a-In-Ga-O (cation ratio In:Ga = 1:2), O atom (neighbours Ga at 1.82 Å (which has 4 O), Ga at 1.84 Å (4 O); 3.78 Å from the defect) at an O vacancy (charge 0; the missing O was bonded to 2 In and 1 Ga; nearest metals In at 1.6 Å, Ga at 1.8 Å, In at 2.7 Å, Ga at 3.0 Å and Ga at 3.3 Å) by LAK on r2SCAN geometries (remark: such values missed their lab check; a learned potential made the glass) => quadrupole coupling C_Q of ¹⁷O 3.91 MHz, field-gradient asymmetry η 0.85
amorphous In-Ga-Zn-O (In:Ga:Zn = 2:3:1), O atom (bonded to 3 In and 1 Ga; 3.11 Å from the defect) at an O vacancy holding one H (charge +1; as H on metal; the missing O was bonded to 1 In, 1 Ga and 1 Zn; nearest metals In at 1.7 Å, Zn at 2.1 Å, Ga at 2.4 Å, In at 3.2 Å and In at 3.4 Å) by DFT-r2SCAN (remark: such values missed their lab check; a learned potential made the glass; includes a lasting rearrangement of the glass; the sign means little, as η is near 1) => quadrupole coupling C_Q of ¹⁷O 2.41 MHz, field-gradient asymmetry η 0.99
a-In-Zn-O (cation ratio In:Zn = 1:2), O atom (bonded to 1 In and 3 Zn at 1.92 to 2.19 Å), pristine, quenched model 7 by LAK on r2SCAN geometries (remark: such values missed their lab check; a learned potential made the glass) => quadrupole coupling C_Q of ¹⁷O 1.84 MHz
a-In-Zn-O (cation ratio In:Zn = 2:1), O atom (bonded to 1 In and 3 Zn; 3.31 Å from the defect) at an O vacancy (charge +2; the missing O was bonded to 2 In and 1 Zn; nearest metals Zn at 1.5 Å, In at 2.1 Å, Zn at 2.7 Å, In at 2.9 Å and Zn at 3.1 Å) by LAK on r2SCAN geometries (remark: such values missed their lab check; a learned potential made the glass) => quadrupole coupling C_Q of ¹⁷O 2.07 MHz
amorphous Ga-Zn oxide (Ga:Zn = 5:1), O atom (bonded to 3 Ga at 1.85 to 1.96 Å), defect-free, quenched sample 6 by LAK on r2SCAN geometries (remark: such values missed their lab check; a learned potential made the glass) => quadrupole coupling C_Q of ¹⁷O 3.32 MHz
a-In-Ga-O (cation ratio In:Ga = 2:1), O atom (bonded to 2 In and 1 Ga; 3.29 Å from the defect) at an O vacancy holding one H (charge -1; as H on metal; the missing O was bonded to 2 In and 1 Ga; nearest metals In at 1.6 Å, Ga at 1.8 Å, In at 2.2 Å, In at 3.5 Å and In at 3.5 Å) by LAK on r2SCAN geometries (remark: such values missed their lab check; a learned potential made the glass; it may ionize in a larger cell; metals trap two of the electrons, and in HSE06 such forms are almost never as stable as charge +1) => quadrupole coupling C_Q of ¹⁷O 5.09 MHz
amorphous In-Ga-Zn oxide (In:Ga:Zn = 1:4:1), O atom (bonded to 1 In and 2 Ga; 2.73 Å from the defect) at an O vacancy holding one H (charge +1; as H on metal; the missing O was bonded to 3 Ga; nearest metals Ga at 1.8 Å, Ga at 2.0 Å, Ga at 2.5 Å, Ga at 3.4 Å and In at 3.6 Å) by HSE06 on r2SCAN geometries (remark: such values missed their lab check; a learned potential made the glass) => quadrupole coupling C_Q of ¹⁷O 4.56 MHz
a-In-Ga-O (cation ratio In:Ga = 1:5), O atom (bonded to 3 Ga; 3.13 Å from the defect) at an O vacancy (charge 0; the missing O was bonded to 3 Ga; nearest metals Ga at 1.5 Å, Ga at 2.0 Å, Ga at 2.1 Å, In at 3.5 Å and Ga at 3.7 Å) by LAK on r2SCAN geometries (remark: such values missed their lab check; a learned potential made the glass) => quadrupole coupling C_Q of ¹⁷O 5.13 MHz
a-In-Zn-O (cation ratio In:Zn = 5:1), O atom (bonded to 4 In; 2.91 Å from the defect) at an O vacancy holding two H (charge 0; as two H on metals; the missing O was bonded to 3 In; nearest metals In at 1.8 Å, In at 2.3 Å, In at 2.4 Å, In at 3.1 Å and In at 3.3 Å) by DFT-r2SCAN (remark: such values missed their lab check; a learned potential made the glass) => quadrupole coupling C_Q of ¹⁷O -2.87 MHz, field-gradient asymmetry η 0.61
amorphous In-Ga-Zn-O (In:Ga:Zn = 3:1:1), O atom (bonded to 3 In; 3.09 Å from the defect) at an O vacancy holding one H (charge -1; as H on metal; the missing O was bonded to 2 In, 1 Ga and 1 Zn; nearest metals Zn at 2.0 Å, Ga at 2.1 Å, In at 2.3 Å, In at 2.5 Å and In at 3.2 Å) by DFT-r2SCAN (remark: such values missed their lab check; a learned potential made the glass; it may ionize in a larger cell; metals trap two of the electrons, and in HSE06 such forms are almost never as stable as charge +1) => quadrupole coupling C_Q of ¹⁷O 3.51 MHz, field-gradient asymmetry η 0.46
InGaZnO$_4$ (amorphous, quench rate = 3 K/ps), O atom (neighbours Ga at 1.93 Å (which has 5 O), Ga at 1.99 Å (5 O), In at 2.26 Å (6 O), In at 2.27 Å (6 O); 1.67 Å from the defect) at an O vacancy (charge +2; the missing O was bonded to 3 Ga; nearest metals Ga at 1.6 Å, Ga at 2.1 Å, Ga at 2.7 Å, Ga at 2.7 Å and In at 3.2 Å) by DFT-r2SCAN (remark: such values missed their lab check; a learned potential made the glass; includes a lasting rearrangement of the glass) => quadrupole coupling C_Q of ¹⁷O 3.08 MHz, field-gradient asymmetry η 0.54
a-In-Zn-O (cation ratio In:Zn = 1:1), O atom (bonded to 3 In; to 3 In and 1 Zn without the defect; 2.71 Å from the defect) at interstitial H (charge +1; as a hydroxyl; nearest metals Zn at 2.5 Å, Zn at 2.5 Å, In at 2.7 Å, In at 3.0 Å and In at 3.0 Å) by HSE06 on r2SCAN geometries (remark: such values missed their lab check; a learned potential made the glass) => quadrupole coupling C_Q of ¹⁷O 5.42 MHz
a-Ga-Zn-O (cation ratio Ga:Zn = 2:1), O atom (bonded to 2 Ga and 1 Zn; 3.18 Å from the defect) at interstitial H (charge -1; as a hydroxyl; nearest metals Ga at 2.4 Å, Zn at 2.5 Å, Ga at 2.7 Å, Zn at 2.8 Å and Ga at 2.9 Å) by LAK on r2SCAN geometries (remark: such values missed their lab check; a learned potential made the glass; metals trap two of the electrons; includes a lasting rearrangement of the glass; the sign means little, as η is near 1) => quadrupole coupling C_Q of ¹⁷O 4.77 MHz
a-In-Ga-O (cation ratio In:Ga = 1:1), O atom (bonded to 2 In and 2 Ga at 1.84 to 2.57 Å), pristine, quenched model 8 by LAK on r2SCAN geometries (remark: such values missed their lab check; a learned potential made the glass) => quadrupole coupling C_Q of ¹⁷O 3.49 MHz
a-Ga-Zn-O (cation ratio Ga:Zn = 1:5), O atom (bonded to 3 Ga; 2.44 Å from the defect) at an O vacancy holding one H (charge -1; as H on metal; the missing O was bonded to 1 Ga and 3 Zn; nearest metals Ga at 1.6 Å, Zn at 1.8 Å, Zn at 2.1 Å, Zn at 2.7 Å and Ga at 3.2 Å) by LAK on r2SCAN geometries (remark: such values missed their lab check; a learned potential made the glass; metals trap two of the electrons, and in HSE06 such forms are almost never as stable as charge +1) => quadrupole coupling C_Q of ¹⁷O 5.18 MHz
amorphous In-Ga-Zn oxide (In:Ga:Zn = 2:1:3), O atom (bonded to 1 Ga and 3 Zn; 2.59 Å from the defect) at an O vacancy holding one H (charge -1; as H on metal; the missing O was bonded to 1 In and 2 Zn; nearest metals Zn at 1.2 Å, In at 1.8 Å, Zn at 2.0 Å, Zn at 3.2 Å and Zn at 3.3 Å) by DFT-r2SCAN (remark: such values missed their lab check; a learned potential made the glass; it may ionize in a larger cell; metals trap two of the electrons, and in HSE06 such forms are almost never as stable as charge +1) => quadrupole coupling C_Q of ¹⁷O -2.29 MHz, field-gradient asymmetry η 0.62